When Pb$_3$O$_6$Se (P2$_1$/m, #11) is calculated with r2SCAN+rVV10, the net magnetization is 0.0 Bohr magnetons per atom.